klockmannite copper monoselenide (space group P6_3/mmc), +0.75% (0001) biaxial strain by r2SCAN => out-of-plane strain normal to (0001) -0.291 %
Mg4SSeTe2 (space group P-42m) by r2SCAN => formation energy from the elements -1.27 eV atom⁻¹